(N2O)(SO2F2)3 (space group P1) by r2SCAN+rVV10 → enthalpy of formation -1.4 eV atom⁻¹